Formula  Space group  Functional  Result
Ag$_2$Ir$_5$  I4/mmm  vdW-DF2  calculated bandgap 0.00 eV
Be$_2$LiNa$_3$S$_4$  Cm  DFT-PBEsol  static dielectric constant ε$_0$ 12.1